## W2GeSiO8 (P-4m2)
PBEsol results
formation energy per atom: -1.7 eV per atom